Formula	Space group	System	Method	Result
NaLi2CrO4	I-42m	Sr substituting for Na, 1 in 4	r2SCAN	a-axis lattice constant 5.101 Å; cell parameter along the c axis 6.919 Å; mean distance between the dopant and its 4 nearest neighbours 2.444 Å; volume change per atom 0.422 %
ordered AgBr0.75I0.25	I-42m	neutral Ag vacancy defect (Vac_Ag), 32-site supercell, all Δμ = 0 relative to the elemental phases	PBEsol	E_form 0.43 eV